First-principles data

harmonic transition-state theory on rev-vdW-DF2 run on the reaction cyclo[CH(SiCl)CHCHCHCH]* → cyclo[CH(Si)CHCHCHCH]* + Cl* on Mo/Si-terminated tetragonal MoSi2(110) (remark: this method missed its lab check on barriers; the saddle is mainly another motion than the bond's breaking) finished: log10 of the rate constant of the forward reaction in s⁻¹ at 200 °C = 6.8, log10 of the rate constant of the forward reaction in s⁻¹ at 300 °C = 8.1, log10 of the rate constant of the forward reaction in s⁻¹ at 400 °C = 8.9, log₁₀(k_−1/s⁻¹), reverse step, per site with θ = 1 for each reacting adsorbate, T = 300 °C = 8.7
harmonic transition-state theory on optB88-vdW//rev-vdW-DF2 run on reaction Ru(C6H6)(chd)* → Ru(cyclo[CH2CHCHCHCHCH])(C6H6)* + H* on Ru(0001) precovered with 7.5 H per nm², 1.59 nm² cell, chd: 1,3-cyclohexadiene (remark: the same calculation in rev-vdW-DF2 missed its lab check on clean surfaces' barriers; may be too fast, as any rise to the separated fragments isn't counted) finished: log10 of the rate constant of the forward reaction in s⁻¹ at 200 °C = 2.2, log10 of the rate constant of the forward reaction in s⁻¹ at 300 °C = 4.0, log10 of the rate constant of the forward reaction in s⁻¹ at 400 °C = 5.4
harmonic transition-state theory on RPBE//rev-vdW-DF2 run on the reaction CH2NH* → CH2* + NH* on Si-terminated Mo3Si(110) finished: log10 of the rate constant of the forward reaction in s⁻¹ at 200 °C = -1.0, log10 of the rate constant of the forward reaction in s⁻¹ at 300 °C = 1.6, log10 of the rate constant of the forward reaction in s⁻¹ at 400 °C = 3.4, log₁₀(k_−1/s⁻¹), reverse step, per site with θ = 1 for each reacting adsorbate, T = 300 °C = -0.5, log10 of the probability of reaction per surface impingement from the gas at 300 °C = -8.8
harmonic transition-state theory on optB88-vdW//rev-vdW-DF2 run on Co(CH2CHCH2)(CO)2(a) → Co(CH2CHCH2)(CO)(a) + CO(a), CoSi(100), Co/Si termination (remark: the same calculation in rev-vdW-DF2 missed its lab check on barriers; the barrier may be too low, as DFT didn't follow the whole path) finished: log10 of the rate constant of the forward reaction in s⁻¹ at 200 °C = 10.5, log10 of the rate constant of the forward reaction in s⁻¹ at 300 °C = 10.9, log10 of the rate constant of the forward reaction in s⁻¹ at 400 °C = 11.2, log₁₀(k_−1/s⁻¹), reverse step, per site with θ = 1 for each reacting adsorbate, T = 300 °C = 6.0
harmonic transition-state theory on rev-vdW-DF2 run on the reaction Mo(CH3C(CH2)(CH3)N)((CH3)3CN)(N(CH3)2)2* → Mo((CH3)3CN)(N(CH3)2)2* + CH3C(CH2)(CH3)N* on Mo(110) (remark: this method missed its lab check on barriers; only an estimate, as no saddle converged) finished: log10 of the rate constant of the forward reaction in s⁻¹ at 200 °C = 4.1, log10 of the rate constant of the forward reaction in s⁻¹ at 300 °C = 5.9, log10 of the rate constant of the forward reaction in s⁻¹ at 400 °C = 7.1, log₁₀(k_−1/s⁻¹), reverse step, per site with θ = 1 for each reacting adsorbate, T = 300 °C = -8.5
harmonic transition-state theory on RPBE//rev-vdW-DF2 run on reaction C2H2* → 2 CH* on Mo/N-terminated β-Mo2N(001) finished: log10 of the rate constant of the forward reaction in s⁻¹ at 200 °C = -2.1, log10 of the rate constant of the forward reaction in s⁻¹ at 300 °C = 0.6, log10 of the rate constant of the forward reaction in s⁻¹ at 400 °C = 2.5, log₁₀(k_−1/s⁻¹), reverse step, per site with θ = 1 for each reacting adsorbate, T = 300 °C = -9.2, log10 of the probability of reaction per surface impingement from the gas at 300 °C = -0.1
harmonic transition-state theory on r²SCAN+rVV10//rev-vdW-DF2 run on reaction Al(CH3CH(CH2)CH3)(CH3CH(CH3)O)* → Al(CH3CH(CH2)CH3)* + CH3CH(CH3)O* on Al-terminated γ-TiAl(110) (remark: the same calculation in rev-vdW-DF2 missed its lab check on barriers; the slab's lower magnetic state isn't used) finished: log10 of the rate constant of the forward reaction in s⁻¹ at 200 °C = 5.1, log10 of the rate constant of the forward reaction in s⁻¹ at 300 °C = 6.3, log10 of the rate constant of the forward reaction in s⁻¹ at 400 °C = 7.2, log₁₀(k_−1/s⁻¹), reverse step, per site with θ = 1 for each reacting adsorbate, T = 300 °C = 7.8
harmonic transition-state theory on RPBE//rev-vdW-DF2 run on Al(CH3)3_ad → Al(CH3)2_ad + CH3_ad on Ru-precovered RuAl(100) (Al-term., 22.3 Ru_ad/nm²), 1.07 nm² cell (remark: the program warned about an electronic state; an adsorbed state may be short-lived; it may split as it lands; the layer is metastable; no saddle was found on the path; may be too fast, as any rise to the separated fragments isn't counted) finished: log10 of the rate constant of the forward reaction in s⁻¹ at 200 °C = 13.0, log10 of the rate constant of the forward reaction in s⁻¹ at 300 °C = 13.1, log10 of the rate constant of the forward reaction in s⁻¹ at 400 °C = 13.1
harmonic transition-state theory on RPBE//rev-vdW-DF2 run on the reaction CH3C* → CH3* + C* on Si-terminated ZrSi2(021) (axes c < a < b) finished: log10 of the rate constant of the forward reaction in s⁻¹ at 200 °C = -3.0, log10 of the rate constant of the forward reaction in s⁻¹ at 300 °C = -0.3, log10 of the rate constant of the forward reaction in s⁻¹ at 400 °C = 1.7, log₁₀(k_−1/s⁻¹), reverse step, per site with θ = 1 for each reacting adsorbate, T = 300 °C = -3.2
harmonic transition-state theory on optB88-vdW//rev-vdW-DF2 run on bond scission in adsorbed CH2CH yielding CH2C* + H* on the Ni/Si termination of NiSi(010) (Miller indices for b < a < c) (remark: the same calculation in rev-vdW-DF2 missed its lab check on barriers; the barrier may be too low, as DFT didn't follow the whole path) finished: log10 of the rate constant of the forward reaction in s⁻¹ at 200 °C = 3.2, log10 of the rate constant of the forward reaction in s⁻¹ at 300 °C = 4.9, log10 of the rate constant of the forward reaction in s⁻¹ at 400 °C = 6.1, log₁₀(k_−1/s⁻¹), reverse step, per site with θ = 1 for each reacting adsorbate, T = 300 °C = 3.3
harmonic transition-state theory on r²SCAN+rVV10//rev-vdW-DF2 run on the reaction Ni(CH2CHCH2)(Cp)* → Ni(CH2CCH2)(Cp)* + H* on Si-terminated NiSi2(111) (remark: the same calculation in rev-vdW-DF2 missed its lab check on barriers; only an estimate, as no saddle converged) finished: log10 of the rate constant of the forward reaction in s⁻¹ at 200 °C = 3.3, log10 of the rate constant of the forward reaction in s⁻¹ at 300 °C = 5.1, log10 of the rate constant of the forward reaction in s⁻¹ at 400 °C = 6.4, log₁₀(k_−1/s⁻¹), reverse step, per site with θ = 1 for each reacting adsorbate, T = 300 °C = 0.3, log10 of the probability of reaction per surface impingement from the gas at 300 °C = 0.0
harmonic transition-state theory on RPBE//rev-vdW-DF2 run on the reaction TiCpN* + H* → TiN* + CpH* on N/Ti-terminated TiN(100) (remark: only an estimate, as no saddle converged) finished: log10 of the forward rate constant in s⁻¹ at 200 °C, per site at unit coverages = -9.4, log10 of the forward rate constant in s⁻¹ at 300 °C, per site at unit coverages = -5.5, log10 of the forward rate constant in s⁻¹ at 400 °C, per site at unit coverages = -2.7, log₁₀(k_−1/s⁻¹), reverse step, per site with θ = 1 for each reacting adsorbate, T = 300 °C = 12.1
harmonic transition-state theory on optB88-vdW//rev-vdW-DF2 run on reaction of adsorbed hfac with adsorbed CH3OH to give adsorbed Hhfac and adsorbed CH3O on Ir(111), Hhfac: hexafluoroacetylacetone (enol), hfac: hexafluoroacetylacetonate (remark: the same calculation in rev-vdW-DF2 missed its lab check on barriers; a lower minimum lies just before the saddle) finished: log10 of the forward rate constant in s⁻¹ at 200 °C, per site at unit coverages = 10.7, log10 of the forward rate constant in s⁻¹ at 300 °C, per site at unit coverages = 11.1, log10 of the forward rate constant in s⁻¹ at 400 °C, per site at unit coverages = 11.3
harmonic transition-state theory on optB88-vdW//rev-vdW-DF2 run on the reaction SiIN(C(CH3)(NCH3))(CH3)* → Me-amd* + SiI* on Si-terminated IrSi(011) (axes b < a < c), Me-amd: N,N'-dimethylacetamidinate (remark: the same calculation in rev-vdW-DF2 missed its lab check on barriers) finished: log10 of the rate constant of the forward reaction in s⁻¹ at 200 °C = 6.1, log10 of the rate constant of the forward reaction in s⁻¹ at 300 °C = 7.3, log10 of the rate constant of the forward reaction in s⁻¹ at 400 °C = 8.2
harmonic transition-state theory on r²SCAN+rVV10//rev-vdW-DF2 run on surface reaction CH3_ads → CH2_ads + H_ads on C54-type TiSi2(131) terminated by both Si and Ti atoms (axis convention a < b < c) (remark: the same calculation in rev-vdW-DF2 missed its lab check on barriers) finished: log10 of the rate constant of the forward reaction in s⁻¹ at 200 °C = 5.0, log10 of the rate constant of the forward reaction in s⁻¹ at 300 °C = 6.3, log10 of the rate constant of the forward reaction in s⁻¹ at 400 °C = 7.3, log₁₀(k_−1/s⁻¹), reverse step, per site with θ = 1 for each reacting adsorbate, T = 300 °C = 5.7
harmonic transition-state theory on rev-vdW-DF2 run on *SiHCl → *SiH + *Cl over Rh(211) (remark: this method missed its lab check on barriers; no saddle, as the path falls straight to the products) finished: log10 of the rate constant of the forward reaction in s⁻¹ at 200 °C = 12.8, log10 of the rate constant of the forward reaction in s⁻¹ at 300 °C = 12.7, log10 of the rate constant of the forward reaction in s⁻¹ at 400 °C = 12.7, log₁₀(k_−1/s⁻¹), reverse step, per site with θ = 1 for each reacting adsorbate, T = 300 °C = 1.7
harmonic transition-state theory on RPBE//rev-vdW-DF2 run on surface reaction AlH(CH2CHCH2)_ads → Al(CH2CHCH2)_ads + H_ads on CoAl(110), Al/Co termination finished: log10 of the rate constant of the forward reaction in s⁻¹ at 200 °C = 12.9, log10 of the rate constant of the forward reaction in s⁻¹ at 300 °C = 13.0, log10 of the rate constant of the forward reaction in s⁻¹ at 400 °C = 13.0, log₁₀(k_−1/s⁻¹), reverse step, per site with θ = 1 for each reacting adsorbate, T = 300 °C = 8.4
harmonic transition-state theory on optB88-vdW//rev-vdW-DF2 run on OH* → H* + O* on Al-terminated Al3Ti(110) (remark: the same calculation in rev-vdW-DF2 missed its lab check on barriers) finished: log10 of the rate constant of the forward reaction in s⁻¹ at 200 °C = 8.5, log10 of the rate constant of the forward reaction in s⁻¹ at 300 °C = 9.3, log10 of the rate constant of the forward reaction in s⁻¹ at 400 °C = 9.8, log₁₀(k_−1/s⁻¹), reverse step, per site with θ = 1 for each reacting adsorbate, T = 300 °C = 1.7
harmonic transition-state theory on r²SCAN+rVV10//rev-vdW-DF2 run on dissociation of adsorbed Co(PF3)2 into adsorbed Co(PF3) and PF3 on the Si-terminated CoSi2(111) surface (remark: the same calculation in rev-vdW-DF2 missed its lab check on barriers) finished: log10 of the rate constant of the forward reaction in s⁻¹ at 200 °C = 3.5, log10 of the rate constant of the forward reaction in s⁻¹ at 300 °C = 5.1, log10 of the rate constant of the forward reaction in s⁻¹ at 400 °C = 6.3, log₁₀(k_−1/s⁻¹), reverse step, per site with θ = 1 for each reacting adsorbate, T = 300 °C = -1.9
harmonic transition-state theory on RPBE//rev-vdW-DF2 run on *CH3CHCH → *CH3CCH + *H over Cu(111) finished: log10 of the rate constant of the forward reaction in s⁻¹ at 200 °C = 3.0, log10 of the rate constant of the forward reaction in s⁻¹ at 300 °C = 4.7, log10 of the rate constant of the forward reaction in s⁻¹ at 400 °C = 5.9, log₁₀(k_−1/s⁻¹), reverse step, per site with θ = 1 for each reacting adsorbate, T = 300 °C = 6.4
harmonic transition-state theory on rev-vdW-DF2 run on the reaction N2* → 2 N* on Ni(111) (remark: this method missed its lab check on barriers) finished: log10 of the rate constant of the forward reaction in s⁻¹ at 200 °C = -8.5, log10 of the rate constant of the forward reaction in s⁻¹ at 300 °C = -5.0, log10 of the rate constant of the forward reaction in s⁻¹ at 400 °C = -2.5, log₁₀(k_−1/s⁻¹), reverse step, per site with θ = 1 for each reacting adsorbate, T = 300 °C = -3.3, log10 of the probability of reaction per surface impingement from the gas at 300 °C = -15.9
harmonic transition-state theory on RPBE//rev-vdW-DF2 run on reaction Ru(acac)2(CO)* → Ru(acac)2* + CO* on Ru/Si-terminated CsCl-type RuSi(110), acac: acetylacetonate finished: log10 of the rate constant of the forward reaction in s⁻¹ at 200 °C = 1.0, log10 of the rate constant of the forward reaction in s⁻¹ at 300 °C = 3.2, log10 of the rate constant of the forward reaction in s⁻¹ at 400 °C = 4.8, log₁₀(k_−1/s⁻¹), reverse step, per site with θ = 1 for each reacting adsorbate, T = 300 °C = 3.5
harmonic transition-state theory on r²SCAN+rVV10//rev-vdW-DF2 run on SiHCl* -> SiH* + Cl* on δ-Ni2Si(100) with Ni termination, in the b < a < c setting (remark: the same calculation in rev-vdW-DF2 missed its lab check on barriers) finished: log10 of the rate constant of the forward reaction in s⁻¹ at 200 °C = 9.6, log10 of the rate constant of the forward reaction in s⁻¹ at 300 °C = 10.2, log10 of the rate constant of the forward reaction in s⁻¹ at 400 °C = 10.5, log₁₀(k_−1/s⁻¹), reverse step, per site with θ = 1 for each reacting adsorbate, T = 300 °C = 9.4
harmonic transition-state theory on r²SCAN+rVV10//rev-vdW-DF2 run on surface reaction cyclo[CH(SiH)CHCHCHCH]* → (C5H5)* + SiH* over the Si-terminated (10-12) plane of TaSi2 (remark: the same calculation in rev-vdW-DF2 missed its lab check on barriers) finished: log10 of the rate constant of the forward reaction in s⁻¹ at 200 °C = 6.8, log10 of the rate constant of the forward reaction in s⁻¹ at 300 °C = 8.2, log10 of the rate constant of the forward reaction in s⁻¹ at 400 °C = 9.2, log₁₀(k_−1/s⁻¹), reverse step, per site with θ = 1 for each reacting adsorbate, T = 300 °C = 6.9